Calculated properties

AgCuS in P213 by r²SCAN -> magnetic moment per atom 0.00 μB/atom